Simulation summary

## trigonal ordered MoSe₀.₅Te₁.₅ in P3m1
rev-vdW-DF2 results
lattice parameter along the a axis: 3.475 Å
c: 13.79 Å
ρ: 7.523 g/cc
mean distance to the closest neighbouring atom: 2.672 Å
shortest bond length from Te to its first coordination sphere: 2.720 Å
maximum distance from Te to its first-shell neighbors: 2.731 Å

## orthorhombic Hf₂CSi in Pmmn
r²SCAN results
lattice parameter along the a axis: 3.254 Å
cell parameter along the b axis: 5.109 Å
c: 7.519 Å
ρ: 10.55 g/cc
mean distance to the closest neighbouring atom: 2.342 Å